Computed values

the transition state of the gas-phase oxidative addition IrCp(CO) + SiH2Cl2 → IrH(SiHCl2)Cp(CO), triplet path | ωB97X-D3(BJ) | magnitude of the imaginary vibrational frequency 83 cm⁻¹ | Hirshfeld group charge Q of the atoms originating from the first reactant 0.09 e | net spin population on the first reactant fragment 1.77
transition state of the gas-phase ligand exchange CoCp2 + AlCl3 → CoCpCl + AlCpCl2, doublet path, step 1 of 2 | ωB97X-D3(BJ) (remark: spin-contaminated) | magnitude of the imaginary vibrational frequency 124 cm⁻¹ | Hirshfeld group charge Q of the atoms originating from the first reactant 0.34 e | net spin population on the first reactant fragment 0.99
transition state of the gas-phase silylation Ni(tmeda)Cl2 + Si2H6 → Ni(tmeda)(SiH3)Cl + SiH3Cl, singlet path; tmeda: tetramethylethylenediamine | ωB97X-D3(BJ) | magnitude of the imaginary vibrational frequency 67 cm⁻¹ | r(Ni–Si) for the extra bond linking the two reactants 2.80 angstrom | Ni-Si Mayer bond order (extra bond between the reactants) 0.18 | r(Cl–Si) for the extra bond linking the two reactants 2.71 angstrom | Cl-Si Mayer bond order (extra bond between the reactants) 0.21 | Hirshfeld group charge Q of the atoms originating from the first reactant 0.02 e
the transition state of the gas-phase abstraction HfF4 + H → HfF3 + HF, doublet path | ωB97X-D3(BJ) | magnitude of the imaginary vibrational frequency 549 cm⁻¹ | r(Hf–H) for the extra bond linking the two reactants 2.13 angstrom | Hf-H Mayer bond order (extra bond between the reactants) 0.53 | Hirshfeld group charge Q of the atoms originating from the first reactant -0.10 e | net spin population on the first reactant fragment 0.76
transition state of the gas-phase protolysis Ru(C2H5)Cp(CO)2 + HCl → Ru(C2H5)Cl(CO)2 + CpH, singlet reaction channel | ωB97X-V | magnitude of the imaginary vibrational frequency 121 cm⁻¹ | Hirshfeld group charge Q of the atoms originating from the first reactant -0.05 e
transition state for the gas-phase abstraction reaction VOCl3 + H → VOCl2 + HCl, doublet pathway | ωB97X-D3(BJ) | magnitude of the imaginary vibrational frequency 1202 cm⁻¹ | Hirshfeld group charge Q of the atoms originating from the first reactant -0.03 e | net spin population on the first reactant fragment 0.29
transition state of the gas-phase reaction Hf(CH3)2Cp2 + SiH3OH → Hf(OSiH3)(CH3)2Cp + CpH, singlet path; second reactant: a molecular model of a lone silanol, in its smallest model; surface modeled: silica | ωB97X-D3(BJ) | magnitude of the imaginary vibrational frequency 1220 cm⁻¹ | Hirshfeld group charge Q of the atoms originating from the first reactant 0.06 e
the transition state of the gas-phase ligand exchange Mo(CH2CHCH2)Cp(CO)2 + AlCl3 → Mo(CH2CHCH2)Cl(CO)2 + AlCpCl2, singlet path, step 1 of 2 | ωB97X-D3(BJ) | magnitude of the imaginary vibrational frequency 76 cm⁻¹ | Hirshfeld group charge Q of the atoms originating from the first reactant 0.30 e
gas-phase protonolysis TS for TaBr5 + HCOOH → Ta(HCOO)Br4 + HBr, singlet reaction channel | ωB97X-D3(BJ) | magnitude of the imaginary vibrational frequency 58 cm⁻¹ | Hirshfeld group charge Q of the atoms originating from the first reactant 0.07 e
transition state of the gas-phase reaction Mo(CO)5 + Si(OH)2(OSiH3)2 → MoH(OSi(OH)(OSiH3)2)(CO)5, singlet path; second reactant: a molecular model of a geminal silanol; surface modeled: silica | ωB97X-D3(BJ) | magnitude of the imaginary vibrational frequency 1198 cm⁻¹ | r(C–H) for the extra bond linking the two reactants 1.64 angstrom | C-H Mayer bond order (extra bond between the reactants) 0.22 | Hirshfeld group charge Q of the atoms originating from the first reactant 0.27 e
Al(CH3)2Cl + SiH4 → Al(SiH3)(CH3)2 + HCl silylation transition state in the gas phase, singlet reaction channel | ωB97X-D3(BJ) | magnitude of the imaginary vibrational frequency 470 cm⁻¹ | Hirshfeld group charge Q of the atoms originating from the first reactant 0.02 e
transition state of the gas-phase abstraction Ir(acac)(CO)2 + H → Ir(CH3C(O)CHC(CH2)O)(CO)2 + H2, doublet path; acac: acetylacetonate | ωB97X-D3(BJ) | magnitude of the imaginary vibrational frequency 1494 cm⁻¹ | Hirshfeld group charge Q of the atoms originating from the first reactant 0.00 e | net spin population on the first reactant fragment 0.54
the transition state of the gas-phase oxidative addition Ru(CO)4 + NH3 → RuH(NH2)(CO)4, singlet path | ωB97X-D3(BJ) | magnitude of the imaginary vibrational frequency 1294 cm⁻¹ | Hirshfeld group charge Q of the atoms originating from the first reactant 0.16 e
Hf(CH3O)4 + Si2H6 → Hf(CH3O)3(SiH3) + SiH3OCH3 silylation transition state in the gas phase, singlet reaction channel | ωB97X-D3(BJ) | magnitude of the imaginary vibrational frequency 172 cm⁻¹ | r(Hf–Si) for the extra bond linking the two reactants 2.86 angstrom | Hf-Si Mayer bond order (extra bond between the reactants) 0.23 | Hirshfeld group charge Q of the atoms originating from the first reactant 0.06 e
transition state of the gas-phase protolysis InCp + HCOOH → In(HCOO) + CpH, singlet reaction channel | ωB97X-D3(BJ) | magnitude of the imaginary vibrational frequency 1446 cm⁻¹ | Hirshfeld group charge Q of the atoms originating from the first reactant 0.19 e
transition state of the gas-phase abstraction Ru(C2H5)Cp(CO)2 + H → Ru(CH3CH)Cp(CO)2 + H2, doublet pathway | ωB97X-D3(BJ) | magnitude of the imaginary vibrational frequency 1252 cm⁻¹ | Hirshfeld group charge Q of the atoms originating from the first reactant 0.06 e | net spin population on the first reactant fragment 0.57